Calculated properties

According to ωB97M-V/SMD//B3LYP-D4, the third transition state in the aqueous cleavage of the Ge-Ge bond of Ge(GeH3)(OH)2-GeH3 (a cluster model of germanium) by F⁻ (2 further explicit waters, etchant at 1 mol/L, associative path; at this point: H transfer) has an intrinsic atomic orbital charge on the central Ge of 1.36 e and an intrinsic atomic orbital charge on the leaving Ge of -0.08 e. According to harmonic transition-state theory on rev-vdW-DF2, the reaction Si2H6* → 2 SiH3* on Co/Si-terminated CoSi(100) precovered with 2.6 acac per nm² (1.56 nm² cell, acac: acetylacetonate) (remark: this method missed its lab check on clean surfaces' barriers; the surface itself rearranges; the layer rearranges into a higher form than its reference, and a lower one may exist; it may split as it lands; the barrier may be too high, as the path starts above the reactants' lowest state) has a log10 of the forward rate constant in s⁻¹ (200 °C) of -0.8, a log10 of the forward rate constant in s⁻¹ (300 °C) of 1.6 and a log10 of the forward rate constant in s⁻¹ (400 °C) of 3.3. At the rev-vdW-DF2 level, MoBr₄* + SiH₃* → MoBr₃* + SiH₃Br* over the Mo/Si-terminated (110) surface of the tetragonal polymorph of MoSi₂ (remark: this method missed its lab check) shows an activation barrier from the separately adsorbed reactants of 0.70 eV. At the r2SCAN+rVV10 level, diamond(111), with one H on each top C atom, after replacing 4.6 H per nm² by Cl (0.88 nm² cell) shows a mean Bader charge (added Cl bonded to 1 C) of -0.31 e and a mean Cl-C bond length (added Cl bonded to 1 C) of 1.853 Å. According to r²SCAN, GaN (P63mc) with Pb on 6.25% of the Ga sites (2.7×10²¹ cm⁻³) (periodic array of neutral dopants, at the undoped r2SCAN lattice, no spin-orbit coupling) (remark: not checked against measurements; its carriers are neither clearly free nor bound) has a mean energy of the minority-spin Pb s level in the conduction band (above the valence band edge) of 2.99 eV, a bottom of the minority-spin Pb s level in the conduction band (above the valence band edge) of 2.73 eV, a top of the minority-spin Pb s level in the conduction band (above the valence band edge) of 3.25 eV, a filling of the minority-spin Pb s level in the conduction band of 0.0 % and a share on Pb of the minority-spin Pb s level in the conduction band of 31 %. At the RPBE ΔSCF on r2SCAN+rVV10 geometries level, a W atom (in Cl4W; bonded to 4 Cl, and to 4 Al of the surface) of the adsorbed product of the step WCl5 → WCl4* + Cl* on pristine aluminum (111) substrate (coverage 0.91 per nm²) (remark: not checked against measurements; the product may have lower forms; about the mean of a spin-split line; less sure for a transition metal in a compound) shows a core-level W 4f7/2 binding-energy shift (relative to W bonded to 6 F in gaseous WF6, after adding the adsorbate-free surface's work function) of -9.65 eV. At the r2SCAN on HSE06 geometries level, the Ni_La defect in A-lanthanum oxide (charge 0, spin 3/2, about C3v symmetry) shows a net spin on all the La atoms of 0.03 electrons, a net spin on all the Ni atoms of 1.96 electrons and a net spin on all the O atoms of 1.01 electrons. At the PBEsol on HSE06 geometries level, Ca on Ga's site next to Sn on Ga's site in beta-Ga2O3 (C2/m) (charge +1, spin 1/2, on the Ga site with 6 O at a mean 2.00 Å and the Ga site with 6 O at a mean 2.00 Å, about C1 symmetry, nucleus: Ga with 6 O at 1.93 to 2.06 Å, 2.06 Å from the atom with the most spin) (remark: the isotropic part lacks core polarization) shows an isotropic ⁶⁹Ga hyperfine coupling a of -37.2 MHz and an axial ⁶⁹Ga hyperfine coupling b (A∥ = a + 2b) of -0.30 MHz. At the r²SCAN level, the (Liᵢ–Ge_Si) defect complex in silicon (Si) (charge +1, C3v symmetry) shows a bond length Li-Ge (at the defect, 64-site cell, one k-point) of 2.436 Å and a net spin moment of 0 μB. According to HSE06, H_i in the interfacial region of GeO₂ on Ge(001) (0.3 Å into the amorphous GeO2 from interface 2, bonded to 1 O at charge +1, bonded to 1 Ge at charge -1) (remark: one site in one model; its rebonding leaves an atom further out short of a bond; this method missed its lab check) has an effective correlation energy U (charge 0) of -1.22 eV. At the r2SCAN on HSE06 geometries level, Co on Si's site in zinc-blende SiGe (F-43m) (an ordered alloy, charge -1, spin 1, about Cs symmetry, nucleus: Si with 4 Ge at 2.41 to 2.42 Å, 3.85 Å from the atom with the most spin, mean of 2 alike) (remark: the isotropic part lacks core polarization) shows an isotropic ²⁹Si hyperfine coupling a of 4.09 MHz and an axial ²⁹Si hyperfine coupling b (A∥ = a + 2b) of 1.06 MHz. According to HSE06 on r2SCAN geometries, the recoil ejection of Al from the surface of bare (0001) surface of α-Al₂O₃ (kick 50° from the outward normal at a random open azimuth to the Al atom, which has 3 Al-O bonds to the surface and is outermost, 1.37 nm² cell at 0 K) (remark: not checked against measurements) has a frozen-atom removal energy (to take neutral Al far away with every atom frozen) of 14.15 eV. At the r²SCAN level, Bi on N's site in HfN (Fm-3m) (rich limits set by the pure elements or spontaneous vacancies, ignoring other compounds) (remark: not checked against measurements) shows a solution energy (Hf-rich, Bi from bulk Bi) of 9.14 eV and a solution energy (N-rich, Bi from bulk Bi) of 10.02 eV. According to HSE06, the Sb_Se defect in orthorhombic germanium selenide (remark: may be too deep; a charge may not be stable; a less sure level; not checked against measurements) has a transition level above valence band (+1/0) of 0.00 eV and a transition level below conduction band (+1/0) of 1.36 eV. According to r2SCAN on HSE06 geometries, Si on As's site next to a vacancy of Ga in zinc-blende GaAs (F-43m) (charge -1, spin 1/2, about Cs symmetry, nucleus: Si with 3 Ga at 2.40 Å, part of the defect, 4.15 Å from the atom with the most spin) (remark: this charge is never the stable one; the isotropic part lacks core polarization) has an isotropic ²⁹Si hyperfine coupling a of -2.28 MHz and an axial ²⁹Si hyperfine coupling b (A∥ = a + 2b) of 0.92 MHz. According to r2SCAN molecular dynamics, the recoil ejection of O from the surface of fluorinated monoclinic ZrO2(-111), with 18.0 F per nm² (kick 25° from the outward normal at a random open azimuth to the O atom, which has 3 O-Zr bonds to the surface and lies 1.89 Å below the highest atom, 1.33 nm² cell at 0 K) (remark: not checked against measurements; from the kinematics of one elastic head-on hit from behind, so not a sputtering threshold) has a minimum He ion energy to give the threshold recoil of 17.4 eV, a minimum Ne ion energy to give the threshold recoil of 11.3 eV, a minimum Ar ion energy to give the threshold recoil of 13.6 eV, a minimum Kr ion energy to give the threshold recoil of 20.6 eV, a minimum Xe ion energy to give the threshold recoil of 28.7 eV and a minimum electron energy to give the threshold recoil of 75.5 keV.